{"formula": "otherwise hydrogen-covered silicon (110) face", "case": "band of the Si-Cl stretch of Cl bonded to Si (mixed with the motion of the slab's own bonds; 2 modes per cell) at the reacting site after the step SiH2Cl2(g) → SiH2Cl* + Cl* (at two bonded surface atoms (bare Si and bare Si)), 1.3 nm² cell", "xc": "PBEsol", "remark": "the product may have lower forms", "intensity-weighted band centre (harmonic) [cm^-1]": 527}
{"formula": "amorphous SiO2 with 4.1 OH/nm²", "case": "band of the O-H stretch of hydrogen-bonded OH bonded to Si (the higher in wavenumber of 2 such; one mode per cell) at the reacting site before the step O-H* + SiMe2(NMe2)2 → O-SiMe(NMe2)2* + CH4, 1.5 nm² cell", "xc": "PBEsol", "remark": "such values missed their lab check in r2SCAN+rVV10; one small patch, and a learned potential made the glass", "harmonic vibrational wavenumber ν̃ [cm^-1]": 3364}